With r2SCAN meta-GGA, we obtain for F diffusion along the Σ3 (112)[1-10] symmetric tilt grain boundary in fcc Rh (remark: this method missed its lab check) an Em of the substitutional F–Rh vacancy pair along [1-10] of 1.21 eV, an Em of the substitutional F–Rh vacancy pair along [11-1] of 1.44 eV, an interstitial F Em ∥ [1-10] of 0.50 eV and an interstitial F Em ∥ [11-1] of 2.05 eV. Calculations on randomly placed Co vacancies in Co2Si (Pnma) (6.2 per 100 lattice sites, or 9% of the Co sites, begun with parallel moments, atoms at rest, averaged over directions) with LDA + Kubo-Greenwood on PBEsol geometries (remark: may be somewhat high, as the method gives the perfect crystal a resistivity too; unreliable and perhaps mostly an artifact, as the method gives even the perfect crystal a sizable resistivity; the host has few or slow carriers, so it may be off severalfold; any ferromagnetism of this host is weak, and may not be real) yield a spin-up residual resistivity (spin parallel to the initial moments) of 260 uOhm cm and a residual resistivity ρ_↓ of the spin channel antiparallel to the initial magnetic moments of 270 uOhm cm. With PBEsol on r2SCAN geometries, we obtain for titanium diffusion via vacancies in V2N (divanadium nitride) (P-31m) (at a V lattice site with a paired V vacancy, rich limits bounded by the pure elements or by spontaneously forming vacancies, no competing compounds included) (remark: the same calculation in r2SCAN missed its lab check; a lower path may be missing; diffusion in real samples may be far faster) a diffusion activation energy at the equilibrium vacancy concentration under V-rich conditions of 5.65 eV and a diffusion activation energy at the equilibrium vacancy concentration under N-rich conditions of 3.96 eV. With HSE06 on r2SCAN geometries, we obtain for an In atom (bonded to 6 O; 2.63 Å from the defect) at interstitial H (charge +1; as a hydroxyl; nearest metals Ga at 2.4 Å, In at 2.6 Å, Ga at 2.7 Å, Ga at 3.1 Å and Ga at 3.2 Å) in amorphous indium gallium zinc oxide with an atomic ratio of In:Ga:Zn = 3:2:1 (remark: such values missed their lab check, which had only other elements; a learned potential made the glass; includes a lasting rearrangement of the glass) a C_Q (e²qQ/h) of ¹¹⁵In of 128 MHz. Calculations on H2O2 on an initially clean (110) surface of GaAs (coverage 0.74 per nm², reacted: split into OH2 (on Ga) and O (on As and Ga), 1 O-O and 1 O-H bonds opened and 1 O-H bond formed) with r2SCAN+rVV10 (remark: this method missed its lab check; other products may be lower) yield an E_ads for reactive adsorption from the gas phase (negative if exothermic) of -3.70 eV. Calculations on gaseous MoBr (name: molybdenum monobromide) with G0W0@ωB97X-D3(BJ)//ωB97X-D3(BJ) (remark: not checked against measurements) yield an ionisation energy of occupied level 7, counted from the highest, degenerate levels grouped of 11.2 eV and an ionisation energy of occupied level 8, counted from the highest, degenerate levels grouped of 22.5 eV. With r2SCAN+rVV10, we obtain for a C atom (bonded to 2 F and C, and to N of the surface) of intact adsorbed hexafluorobutadiene on clean AlN(10-10) surface (surface coverage 1.08 nm⁻²) (remark: at best metastable, as a reacted form is lower) a minimum C–F bond length of 1.36 Å, a longest C–F bond of 1.41 Å, a r(C-C) of 1.57 Å, an adsorbate–surface C–N bond length of 1.42 Å and a z coordinate relative to the highest non-hydrogen atom of the slab without adsorbate of 1.5 Å. Calculations on one Kr atom in MgSiO3 in non-crystalline form with transition-state theory on rev-vdW-DF2 on r2SCAN+rVV10 geometries (remark: not checked against measurements; a learned potential made the glass; uncertain by an order of magnitude or more; a real film may be far more permeable; in some cells a lower path may be missing, or counted from a lower form of the glass, or one of the path's saddles is unconfirmed, so the barrier may be too low) yield a log10 P (P in mol m⁻¹ s⁻¹ Pa⁻¹, dilute gas, 25 °C, median of 5 cells) of -87.9, a log10 P (P in mol m⁻¹ s⁻¹ Pa⁻¹, dilute gas, 200 °C, median of 5 cells) of -60.7, a log10 P (P in mol m⁻¹ s⁻¹ Pa⁻¹, dilute gas, 400 °C, median of 5 cells) of -46.9 and a log10 P (P in mol m⁻¹ s⁻¹ Pa⁻¹, dilute gas, 900 °C, median of 5 cells) of -33.0.